First-principles data

formula  symmetry  theory  result
Al2GaIn3As6  No. 21  HSE  calculated smallest direct gap 1.196 eV
InHf8  No. 139  GGA-PBEsol  volume 21.5 Å³ per atom